{"formula": "Mg1 N5 Ti4", "sg": "I4/m, #87", "case": "partner: Cu(111), face: (0 0 1)", "xc": "r2SCAN+rVV10", "W_ad on Cu(111) (r²SCAN+rVV10) [J m-2]": 1.67, "ratio of work of adhesion to work of cohesion for the interface with Cu(111) (DFT, r2SCAN+rVV10)": 0.45, "Cu(111) interface energy σ_int from r2SCAN+rVV10 [J m-2]": 1.90}
{"formula": "Ga4 Sc3", "sg": "Immm, #71", "xc": "r2SCAN+rVV10", "W_ad on Cu(111) (r²SCAN+rVV10) [J m-2]": 2.49, "Cu(111) interface energy σ_int from r2SCAN+rVV10 [J m-2]": 0.71, "ratio of work of adhesion to work of cohesion for the interface with Cu(111) (DFT, r2SCAN+rVV10)": 0.67}
{"formula": "Ni2 Si3 Zr1", "sg": "I4/mmm, #139", "xc": "r2SCAN+rVV10", "W_ad on Cu(111) (r²SCAN+rVV10) [J m-2]": 3.55, "Cu(111) interface energy σ_int from r2SCAN+rVV10 [J m-2]": 0.59, "ratio of work of adhesion to work of cohesion for the interface with Cu(111) (DFT, r2SCAN+rVV10)": 0.95}
{"formula": "N7 O1 Ti8", "sg": "Fm-3m, #225", "xc": "r2SCAN+rVV10", "W_ad on Cu(111) (r²SCAN+rVV10) [J m-2]": 2.02, "ratio of work of adhesion to work of cohesion for the interface with Cu(111) (DFT, r2SCAN+rVV10)": 0.54}
{"formula": "Al2 Ga2 La1", "sg": "I4/mmm, #139", "xc": "r2SCAN+rVV10", "W_ad on Cu(111) (r²SCAN+rVV10) [J m-2]": 2.39}
{"formula": "Cd1 Rh2 Si1", "sg": "P4/mmm, #123", "case": "partner: Cu(111), face: (1 0 2)", "xc": "r2SCAN+rVV10", "W_ad on Cu(111) (r²SCAN+rVV10) [J m-2]": 3.06}
{"formula": "Ti6AlSi", "sg": "P-6m2", "xc": "r2SCAN+rVV10", "W_ad on Cu(111) (r²SCAN+rVV10) [J m-2]": 3.34, "ratio of work of adhesion to work of cohesion for the interface with Cu(111) (DFT, r2SCAN+rVV10)": 0.898}